Calculated properties

## trisilylamine adsorbed on bare Ge(100), with buckled dimers (p(2×2)), coverage 0.78 per nm², intact
r²SCAN+rVV10 results
remark: at best metastable, as a reacted form is lower in r2SCAN+rVV10
sum of the net atomic Bader charges over the adsorbate: 0.01 e
shift in the local vacuum level above the surface upon adsorption: -0.65 eV

## Cu(cod) adsorbed on Al-terminated θ-CuAl2(001), cod: 1,5-cyclooctadiene
rev-vdW-DF2 results
Bader net charge Q_ads: -1.86 e
ΔΦ_ads at an area of 1.46 nm² per adsorbate: -0.46 eV
highest harmonic vibrational frequency of the adsorbate: 3031 1/cm

## CH3CC adsorbate on IrSi(011) with Si termination, indexed with axes b < a < c
rev-vdW-DF2 results
Bader net charge Q_ads: -1.57 e
ΔΦ_ads at an area of 1.57 nm² per adsorbate: -0.26 eV
highest harmonic vibrational frequency of the adsorbate: 3012 1/cm

## H2S adsorbed on bare α-MoO3(010), coverage 0.77 per nm², intact
r²SCAN+rVV10 results
sum of the net atomic Bader charges over the adsorbate: 0.05 e
shift in the local vacuum level above the surface upon adsorption: -0.14 eV

## CF2 adsorbed on a bare anatase TiO2(101) slab, molecularly adsorbed at 0.86 per nm²
r²SCAN+rVV10 results
remark: at best metastable, as a reacted form is lower in r2SCAN+rVV10
sum of the net atomic Bader charges over the adsorbate: 0.22 e
shift in the local vacuum level above the surface upon adsorption: 0.40 eV

## H2O2 on a Si(100)-(2×1) slab whose dimer atoms each carry one F, molecularly adsorbed at 0.85 per nm²
r²SCAN+rVV10 results
remark: at best metastable, as a reacted form is lower in r2SCAN+rVV10
sum of the net atomic Bader charges over the adsorbate: 0.00 e
shift in the local vacuum level above the surface upon adsorption: -0.50 eV

## Rh(CH2CHCH2)2(CH2CHCH) adsorbed on Al/Rh-terminated RhAl(110)
rev-vdW-DF2 results
Bader net charge Q_ads: -1.43 e
ΔΦ_ads at an area of 1.77 nm² per adsorbate: -0.65 eV
highest harmonic vibrational frequency of the adsorbate: 3072 1/cm

## Rh(MeCp) adsorbed on Rh(211)
rev-vdW-DF2 results
Bader net charge Q_ads: -0.04 e
ΔΦ_ads at an area of 1.07 nm² per adsorbate: -0.92 eV
highest harmonic vibrational frequency of the adsorbate: 3110 1/cm